Relaxed structures from a DFT study of Hg on Zn's site at the threading edge (a-type) dislocation in ZnO (P63mc)

They can include metastable forms and reference structures, such as a clean host or a free molecule. Learned potentials proposed many of the starting structures, and made any amorphous part.

The defect in the dipole's cell (HgO340Zn339), relaxed in r2SCAN:
680
Lattice="27.3351 0 0 1.646 28.0585 -0.0001 0 0 10.4225" pbc="T T T"
Zn 9.07 9.152 0.002
Zn 21.294 14.073 -0.001
Zn 24.025 20.223 0.043
Zn 22.794 16.936 0.078
Zn 21.212 19.713 0.291
O 3.339 8.905 1.947
O 9.098 9.203 1.945
O 6.17 9.286 1.929
O 4.554 12.021 1.942
O 10.723 11.954 1.948
O 7.661 12.122 1.95
O 24.342 14.244 1.947
O 19.802 17.033 1.931
O 25.731 17.36 1.941
O 18.543 20.156 1.924
O 15.54 20.357 1.949
O 27.042 20.365 1.949
O 16.268 0.248 1.981
O 19.648 0.18 1.982
O 23.038 0.212 1.98
O 26.478 0.348 1.978
O 12.851 0.421 1.981
O 2.596 0.528 1.98
O 9.423 0.62 1.985
O 6.026 0.658 1.985
O 17.97 2.918 1.977
O 21.341 2.893 1.976
O 14.586 3.025 1.977
O 24.732 2.951 1.975
O 0.829 3.095 1.976
O 11.163 3.224 1.983
O 4.284 3.306 1.984
O 7.721 3.451 1.997
O 19.673 5.631 1.971
O 23.009 5.64 1.97
O 16.338 5.7 1.972
O 26.368 5.729 1.969
O 12.978 5.849 1.973
O 2.436 5.909 1.97
O 9.546 6.122 1.985
O 5.904 6.231 1.988
O 21.324 8.43 1.964
O 18.138 8.476 1.964
O 24.511 8.492 1.962
O 15.001 8.625 1.961
O 27.648 8.657 1.959
O 11.951 8.834 1.955
O 19.756 11.283 1.96
O 22.863 11.294 1.96
O 16.687 11.44 1.958
O 25.933 11.457 1.959
O 1.602 11.722 1.952
O 13.672 11.667 1.955
O 21.297 14.1 1.95
O 18.262 14.244 1.955
O 15.266 14.501 1.953
O 27.329 14.545 1.956
O 12.276 14.746 1.954
O 2.992 14.796 1.953
O 6.084 14.932 1.956
O 9.216 14.913 1.957
O 22.775 17.014 2.027
O 16.85 17.329 1.954
O 1.41 17.59 1.959
O 13.847 17.556 1.954
O 4.503 17.728 1.959
O 10.779 17.708 1.959
O 7.646 17.767 1.961
O 24.031 20.198 2.006
O 2.845 20.489 1.959
O 9.252 20.548 1.963
O 12.433 20.478 1.958
O 6.043 20.552 1.963
O 21.306 22.751 1.984
O 17.82 22.895 1.978
O 24.807 22.917 1.975
O 14.379 23.116 1.969
O 28.252 23.106 1.972
O 4.306 23.235 1.971
O 11.009 23.241 1.971
O 7.661 23.281 1.971
O 19.607 25.531 1.986
O 22.988 25.523 1.988
O 16.188 25.69 1.98
O 26.435 25.667 1.98
O 2.551 25.842 1.976
O 12.757 25.888 1.978
O 5.971 25.967 1.978
O 9.362 25.983 1.979
O 21.259 20.024 2.131
Zn 19.544 21.82 2.548
Zn 16.254 2.13 2.595
Zn 19.649 2.059 2.596
Zn 23.048 2.093 2.595
Zn 26.479 2.23 2.594
Zn 12.832 2.307 2.595
Zn 2.601 2.414 2.595
Zn 9.395 2.515 2.597
Zn 6.031 2.552 2.598
Zn 17.991 4.789 2.597
Zn 21.343 4.765 2.597
Zn 24.707 4.825 2.595
Zn 14.627 4.897 2.595
Zn 0.771 4.968 2.593
Zn 11.213 5.098 2.597
Zn 4.225 5.181 2.599
Zn 7.714 5.355 2.602
Zn 19.718 7.495 2.601
Zn 22.935 7.503 2.6
Zn 16.524 7.557 2.601
Zn 26.131 7.583 2.598
Zn 1.917 7.721 2.594
Zn 13.402 7.68 2.598
Zn 4.909 7.924 2.593
Zn 10.376 7.855 2.598
Zn 18.171 10.329 2.602
Zn 21.313 10.284 2.602
Zn 24.452 10.345 2.601
Zn 15.098 10.479 2.598
Zn 27.531 10.51 2.596
Zn 12.087 10.687 2.59
Zn 3.193 10.752 2.586
Zn 9.142 11.037 2.607
Zn 6.132 11.108 2.6
Zn 19.733 13.125 2.601
Zn 22.868 13.137 2.601
Zn 16.672 13.289 2.595
Zn 25.941 13.307 2.593
Zn 13.678 13.524 2.589
Zn 1.59 13.576 2.59
Zn 10.69 13.797 2.599
Zn 4.581 13.859 2.598
Zn 7.644 13.957 2.606
Zn 21.263 15.925 2.594
Zn 18.22 16.083 2.595
Zn 24.397 16.079 2.588
Zn 15.26 16.358 2.59
Zn 27.326 16.402 2.594
Zn 3.004 16.646 2.598
Zn 12.26 16.598 2.596
Zn 6.086 16.781 2.603
Zn 9.195 16.762 2.603
Zn 19.8 18.831 2.639
Zn 22.744 18.858 2.619
Zn 16.967 19.191 2.576
Zn 25.615 19.208 2.596
Zn 13.949 19.414 2.589
Zn 1.313 19.451 2.59
Zn 4.46 19.587 2.595
Zn 7.647 19.627 2.597
Zn 10.825 19.566 2.594
Zn 23.082 21.893 2.556
Zn 16.055 22.172 2.563
Zn 26.565 22.188 2.566
Zn 2.638 22.347 2.582
Zn 12.669 22.333 2.581
Zn 5.993 22.418 2.589
Zn 9.327 22.413 2.589
Zn 21.293 24.634 2.584
Zn 17.862 24.767 2.584
Zn 24.743 24.786 2.586
Zn 14.427 24.988 2.588
Zn 28.2 24.979 2.588
Zn 4.289 25.11 2.591
Zn 11.038 25.113 2.593
Zn 7.67 25.153 2.594
Zn 19.589 27.418 2.594
Zn 22.994 27.41 2.595
Zn 16.167 27.575 2.592
Zn 26.434 27.55 2.593
Zn 2.556 27.724 2.593
Zn 12.739 27.773 2.594
Zn 5.985 27.85 2.595
Zn 9.361 27.864 2.598
Zn 7.606 8.361 2.772
O 4.886 7.922 4.545
O 6.149 11.063 4.547
O 21.256 15.896 4.542
O 24.411 16.052 4.543
O 16.977 19.181 4.547
O 16.254 2.148 4.584
O 19.649 2.077 4.584
O 23.048 2.114 4.582
O 12.831 2.326 4.586
O 26.479 2.256 4.581
O 2.602 2.436 4.586
O 9.399 2.518 4.593
O 6.029 2.555 4.592
O 17.992 4.804 4.577
O 21.342 4.781 4.577
O 24.704 4.843 4.575
O 14.628 4.912 4.578
O 0.769 4.987 4.576
O 11.213 5.112 4.586
O 4.232 5.199 4.586
O 7.726 5.317 4.603
O 19.717 7.501 4.568
O 22.933 7.511 4.567
O 16.524 7.56 4.566
O 26.126 7.587 4.563
O 1.91 7.721 4.555
O 13.402 7.68 4.561
O 10.377 7.853 4.556
O 7.585 8.05 4.611
O 18.162 10.323 4.564
O 21.31 10.282 4.565
O 24.455 10.34 4.563
O 15.088 10.469 4.562
O 27.538 10.5 4.56
O 12.075 10.681 4.558
O 3.199 10.754 4.552
O 9.117 10.98 4.558
O 19.723 13.112 4.56
O 22.872 13.127 4.561
O 16.657 13.274 4.56
O 25.957 13.29 4.557
O 13.663 13.512 4.559
O 1.603 13.568 4.559
O 4.596 13.84 4.556
O 10.671 13.772 4.56
O 7.642 13.932 4.56
O 18.206 16.061 4.555
O 15.255 16.347 4.558
O 27.331 16.39 4.566
O 3.011 16.634 4.564
O 12.25 16.582 4.563
O 9.19 16.748 4.566
O 6.089 16.768 4.566
O 19.806 18.79 4.575
O 22.752 18.808 4.584
O 25.602 19.197 4.566
O 1.312 19.439 4.565
O 13.949 19.4 4.564
O 4.459 19.58 4.569
O 7.646 19.621 4.57
O 10.824 19.557 4.568
O 19.487 21.866 4.597
O 23.124 21.922 4.59
O 16.034 22.174 4.575
O 26.582 22.193 4.577
O 12.662 22.336 4.575
O 2.643 22.352 4.576
O 5.993 22.423 4.576
O 9.325 22.417 4.576
O 21.295 24.625 4.595
O 17.857 24.792 4.587
O 24.746 24.811 4.585
O 14.425 25.005 4.582
O 28.201 25.001 4.581
O 4.288 25.127 4.581
O 11.036 25.127 4.582
O 7.669 25.167 4.582
O 19.59 27.431 4.59
O 22.994 27.425 4.59
O 16.165 27.597 4.586
O 26.435 27.576 4.584
O 2.556 27.749 4.583
O 12.739 27.788 4.586
O 5.983 27.866 4.586
O 9.36 27.877 4.587
Zn 5.965 6.289 5.143
Zn 22.788 16.938 5.12
Zn 19.647 0.195 5.204
Zn 23.036 0.231 5.2
Zn 16.268 0.263 5.199
Zn 12.85 0.439 5.198
Zn 26.478 0.374 5.198
Zn 2.598 0.553 5.199
Zn 9.423 0.628 5.2
Zn 6.024 0.669 5.2
Zn 17.969 2.931 5.2
Zn 21.341 2.908 5.2
Zn 14.584 3.039 5.196
Zn 24.732 2.97 5.196
Zn 0.832 3.118 5.193
Zn 11.16 3.239 5.194
Zn 4.29 3.331 5.192
Zn 7.72 3.433 5.196
Zn 19.672 5.635 5.196
Zn 23.011 5.645 5.194
Zn 16.333 5.702 5.191
Zn 26.375 5.733 5.184
Zn 2.459 5.916 5.166
Zn 12.964 5.852 5.177
Zn 9.513 6.138 5.158
Zn 21.323 8.423 5.202
Zn 18.136 8.465 5.201
Zn 24.511 8.482 5.2
Zn 15 8.612 5.198
Zn 27.645 8.643 5.195
Zn 11.955 8.825 5.195
Zn 3.322 8.901 5.19
Zn 9.071 9.152 5.213
Zn 6.166 9.25 5.199
Zn 19.749 11.264 5.206
Zn 22.866 11.276 5.207
Zn 16.676 11.423 5.202
Zn 25.943 11.439 5.2
Zn 1.605 11.711 5.195
Zn 13.664 11.655 5.195
Zn 10.707 11.929 5.199
Zn 4.563 12.003 5.195
Zn 7.659 12.104 5.207
Zn 21.294 14.069 5.215
Zn 18.244 14.218 5.204
Zn 24.361 14.216 5.21
Zn 15.25 14.491 5.193
Zn 27.342 14.531 5.195
Zn 12.261 14.731 5.199
Zn 3.005 14.785 5.199
Zn 6.088 14.924 5.206
Zn 9.21 14.904 5.207
Zn 19.786 16.965 5.234
Zn 16.84 17.332 5.184
Zn 25.733 17.349 5.209
Zn 13.838 17.547 5.201
Zn 1.418 17.586 5.201
Zn 4.507 17.727 5.208
Zn 10.775 17.704 5.207
Zn 7.646 17.767 5.209
Zn 18.54 20.162 5.218
Zn 24.026 20.201 5.166
Zn 15.546 20.354 5.198
Zn 27.041 20.369 5.206
Zn 2.843 20.496 5.205
Zn 12.436 20.481 5.203
Zn 6.042 20.559 5.206
Zn 9.254 20.555 5.206
Zn 21.304 22.727 5.22
Zn 17.814 22.916 5.205
Zn 24.808 22.94 5.212
Zn 14.382 23.13 5.2
Zn 28.248 23.127 5.198
Zn 4.303 23.253 5.201
Zn 7.661 23.295 5.202
Zn 11.012 23.255 5.201
Zn 19.611 25.536 5.201
Zn 22.982 25.531 5.201
Zn 16.187 25.708 5.2
Zn 26.432 25.692 5.2
Zn 2.549 25.867 5.2
Zn 12.758 25.903 5.2
Zn 5.971 25.986 5.201
Zn 9.363 25.998 5.201
Zn 21.274 19.753 5.33
O 6.17 9.286 7.14
O 22.779 16.714 7.054
O 21.155 20.209 7.148
O 24.089 20.329 7.113
O 19.646 0.188 7.193
O 23.043 0.221 7.19
O 16.264 0.254 7.191
O 12.851 0.421 7.192
O 26.483 0.354 7.188
O 2.599 0.529 7.191
O 9.423 0.619 7.197
O 6.026 0.658 7.197
O 17.967 2.919 7.187
O 21.341 2.895 7.187
O 14.583 3.026 7.188
O 24.734 2.953 7.185
O 0.832 3.096 7.187
O 11.163 3.224 7.194
O 4.285 3.306 7.195
O 7.721 3.451 7.209
O 19.672 5.629 7.182
O 23.01 5.637 7.181
O 16.336 5.698 7.182
O 26.37 5.726 7.18
O 12.976 5.85 7.184
O 2.438 5.907 7.18
O 9.546 6.122 7.197
O 5.905 6.231 7.2
O 21.323 8.421 7.175
O 18.134 8.468 7.174
O 24.513 8.483 7.173
O 15 8.625 7.173
O 27.652 8.65 7.169
O 11.951 8.834 7.166
O 3.34 8.905 7.159
O 9.098 9.202 7.156
O 19.747 11.259 7.168
O 22.864 11.271 7.168
O 16.686 11.44 7.17
O 25.944 11.435 7.166
O 1.603 11.723 7.165
O 13.67 11.666 7.165
O 4.555 12.021 7.153
O 10.722 11.954 7.16
O 7.661 12.122 7.161
O 21.278 14.039 7.166
O 18.262 14.246 7.166
O 24.368 14.184 7.167
O 15.263 14.499 7.163
O 27.33 14.547 7.167
O 12.275 14.745 7.165
O 2.994 14.798 7.163
O 6.084 14.932 7.167
O 9.215 14.914 7.168
O 19.825 17.037 7.185
O 16.846 17.321 7.153
O 25.706 17.366 7.18
O 1.407 17.592 7.167
O 13.845 17.555 7.167
O 4.501 17.729 7.171
O 10.778 17.709 7.171
O 7.645 17.767 7.173
O 18.489 20.155 7.168
O 15.527 20.355 7.161
O 27.053 20.372 7.168
O 2.848 20.489 7.171
O 9.25 20.549 7.174
O 12.426 20.48 7.168
O 6.043 20.552 7.174
O 21.335 22.823 7.212
O 17.834 22.895 7.19
O 24.827 22.965 7.194
O 14.385 23.114 7.184
O 28.257 23.112 7.181
O 4.307 23.236 7.182
O 11.011 23.241 7.183
O 7.662 23.281 7.183
O 19.604 25.548 7.195
O 22.995 25.551 7.195
O 16.19 25.69 7.191
O 26.445 25.684 7.188
O 2.554 25.845 7.187
O 12.759 25.886 7.19
O 5.972 25.967 7.189
O 9.363 25.983 7.19
Zn 19.589 21.807 7.733
Zn 16.251 2.134 7.807
Zn 19.648 2.065 7.808
Zn 23.05 2.1 7.807
Zn 26.482 2.234 7.806
Zn 12.831 2.307 7.806
Zn 2.602 2.414 7.807
Zn 9.395 2.515 7.809
Zn 6.032 2.552 7.809
Zn 17.989 4.79 7.808
Zn 21.342 4.766 7.808
Zn 24.708 4.826 7.806
Zn 14.624 4.898 7.807
Zn 0.773 4.968 7.804
Zn 11.213 5.098 7.809
Zn 4.227 5.18 7.811
Zn 7.715 5.355 7.813
Zn 19.716 7.491 7.813
Zn 22.936 7.5 7.812
Zn 16.52 7.554 7.813
Zn 26.134 7.579 7.81
Zn 1.922 7.717 7.807
Zn 13.401 7.68 7.809
Zn 4.91 7.925 7.804
Zn 10.376 7.854 7.809
Zn 18.161 10.317 7.815
Zn 21.31 10.274 7.814
Zn 24.457 10.335 7.813
Zn 15.096 10.479 7.809
Zn 27.542 10.498 7.809
Zn 12.086 10.686 7.801
Zn 3.196 10.753 7.797
Zn 9.141 11.037 7.818
Zn 6.133 11.108 7.812
Zn 19.706 13.093 7.816
Zn 22.869 13.113 7.81
Zn 16.669 13.29 7.806
Zn 25.971 13.276 7.81
Zn 13.675 13.522 7.8
Zn 1.594 13.579 7.801
Zn 10.688 13.797 7.81
Zn 4.582 13.86 7.809
Zn 7.644 13.957 7.817
Zn 21.235 15.849 7.834
Zn 24.425 16.014 7.813
Zn 18.216 16.088 7.802
Zn 15.256 16.354 7.799
Zn 27.323 16.407 7.801
Zn 3.001 16.648 7.808
Zn 12.257 16.597 7.807
Zn 6.085 16.781 7.814
Zn 9.193 16.762 7.814
Hg 22.722 18.713 7.822
Zn 19.831 18.88 7.787
Zn 16.937 19.171 7.802
Zn 25.594 19.244 7.793
Zn 1.317 19.45 7.805
Zn 13.938 19.414 7.801
Zn 4.461 19.588 7.807
Zn 7.646 19.627 7.809
Zn 10.821 19.566 7.806
Zn 23.093 21.94 7.756
Zn 16.068 22.165 7.77
Zn 26.567 22.199 7.774
Zn 2.639 22.348 7.793
Zn 12.672 22.333 7.792
Zn 5.994 22.418 7.801
Zn 9.328 22.413 7.801
Zn 21.298 24.685 7.809
Zn 17.868 24.766 7.795
Zn 24.749 24.823 7.802
Zn 14.43 24.987 7.799
Zn 28.202 24.984 7.799
Zn 4.29 25.11 7.802
Zn 11.039 25.113 7.804
Zn 7.671 25.153 7.806
Zn 19.585 27.43 7.805
Zn 22.996 27.431 7.807
Zn 16.167 27.575 7.803
Zn 26.44 27.563 7.805
Zn 2.558 27.726 7.804
Zn 12.739 27.772 7.805
Zn 5.986 27.85 7.806
Zn 9.361 27.864 7.809
Zn 7.606 8.36 7.983
O 19.844 18.83 9.735
O 16.254 2.149 9.796
O 19.649 2.079 9.796
O 23.048 2.116 9.794
O 12.831 2.326 9.797
O 26.48 2.257 9.793
O 2.602 2.436 9.797
O 9.399 2.518 9.804
O 6.029 2.555 9.804
O 17.991 4.805 9.789
O 21.342 4.782 9.788
O 24.704 4.845 9.787
O 14.629 4.913 9.79
O 0.769 4.989 9.788
O 11.213 5.113 9.797
O 4.232 5.2 9.798
O 7.726 5.317 9.814
O 19.717 7.502 9.78
O 22.933 7.512 9.779
O 16.524 7.561 9.778
O 26.126 7.589 9.775
O 1.909 7.722 9.768
O 13.402 7.681 9.773
O 4.885 7.922 9.756
O 10.377 7.853 9.767
O 7.584 8.05 9.823
O 18.164 10.325 9.778
O 21.31 10.284 9.778
O 24.455 10.343 9.777
O 15.089 10.471 9.773
O 27.537 10.502 9.774
O 12.075 10.681 9.769
O 3.198 10.755 9.763
O 9.117 10.98 9.769
O 6.149 11.064 9.758
O 19.723 13.118 9.776
O 22.87 13.128 9.773
O 16.659 13.278 9.77
O 25.958 13.295 9.774
O 13.662 13.511 9.77
O 1.6 13.571 9.77
O 4.595 13.84 9.768
O 10.671 13.772 9.772
O 7.642 13.932 9.771
O 21.293 15.922 9.783
O 18.212 16.067 9.761
O 24.374 16.075 9.771
O 15.258 16.345 9.769
O 27.319 16.396 9.771
O 3.006 16.634 9.775
O 12.25 16.581 9.774
O 9.189 16.748 9.777
O 6.087 16.768 9.777
O 16.977 19.171 9.771
O 25.572 19.228 9.764
O 1.307 19.436 9.78
O 13.95 19.399 9.776
O 4.457 19.58 9.781
O 7.646 19.621 9.782
O 10.824 19.557 9.78
O 19.492 21.875 9.794
O 23.14 21.919 9.807
O 16.038 22.171 9.784
O 26.588 22.2 9.786
O 12.662 22.335 9.786
O 2.643 22.352 9.787
O 5.993 22.422 9.788
O 9.325 22.417 9.788
O 21.297 24.631 9.82
O 17.857 24.794 9.799
O 24.749 24.821 9.803
O 14.425 25.004 9.793
O 28.203 25.003 9.793
O 4.289 25.126 9.792
O 11.036 25.127 9.793
O 7.669 25.167 9.793
O 19.589 27.433 9.803
O 22.994 27.429 9.803
O 16.165 27.598 9.798
O 26.437 27.58 9.797
O 2.557 27.75 9.795
O 12.739 27.788 9.798
O 5.983 27.866 9.797
O 9.36 27.877 9.799
O 22.741 18.819 10.04
Zn 19.647 0.197 10.416
Zn 23.037 0.233 10.412
Zn 16.267 0.264 10.412
Zn 12.849 0.439 10.41
Zn 26.48 0.376 10.41
Zn 2.599 0.553 10.41
Zn 9.423 0.628 10.411
Zn 6.024 0.669 10.412
Zn 17.968 2.932 10.412
Zn 21.341 2.91 10.412
Zn 14.584 3.039 10.408
Zn 24.732 2.971 10.408
Zn 0.833 3.119 10.405
Zn 11.16 3.239 10.405
Zn 4.29 3.332 10.404
Zn 7.72 3.434 10.408
Zn 19.672 5.636 10.408
Zn 23.01 5.646 10.405
Zn 16.333 5.703 10.403
Zn 26.375 5.734 10.396
Zn 2.46 5.917 10.379
Zn 12.964 5.852 10.389
Zn 9.513 6.138 10.37
Zn 5.965 6.289 10.354
Zn 21.323 8.424 10.414
Zn 18.136 8.467 10.414
Zn 24.511 8.483 10.411
Zn 15 8.613 10.409
Zn 27.644 8.644 10.408
Zn 11.955 8.825 10.407
Zn 3.322 8.903 10.402
Zn 6.166 9.25 10.41
Zn 19.749 11.268 10.421
Zn 22.865 11.278 10.42
Zn 16.676 11.427 10.413
Zn 25.942 11.442 10.416
Zn 1.605 11.714 10.406
Zn 13.663 11.655 10.407
Zn 10.706 11.929 10.41
Zn 4.563 12.003 10.407
Zn 7.659 12.104 10.419
Zn 18.244 14.226 10.418
Zn 24.359 14.221 10.411
Zn 15.249 14.489 10.406
Zn 27.343 14.539 10.408
Zn 12.261 14.73 10.411
Zn 3.005 14.785 10.412
Zn 6.087 14.924 10.418
Zn 9.209 14.904 10.418
Zn 19.787 17 10.402
Zn 16.84 17.322 10.411
Zn 25.725 17.374 10.394
Zn 13.839 17.545 10.411
Zn 1.412 17.582 10.417
Zn 4.503 17.726 10.418
Zn 10.775 17.703 10.419
Zn 7.645 17.766 10.42
Zn 18.541 20.173 10.385
Zn 15.546 20.355 10.409
Zn 27.035 20.373 10.407
Zn 2.84 20.494 10.416
Zn 12.436 20.481 10.415
Zn 6.04 20.558 10.418
Zn 9.254 20.554 10.418
Zn 21.305 22.722 10.405
Zn 17.819 22.917 10.41
Zn 24.814 22.947 10.41
Zn 14.385 23.128 10.406
Zn 28.251 23.129 10.411
Zn 4.304 23.253 10.412
Zn 7.661 23.295 10.413
Zn 11.013 23.254 10.412
Zn 19.608 25.538 10.415
Zn 22.984 25.536 10.418
Zn 16.187 25.708 10.41
Zn 26.438 25.696 10.414
Zn 2.551 25.868 10.411
Zn 12.759 25.903 10.411
Zn 5.971 25.986 10.412
Zn 9.363 25.998 10.413
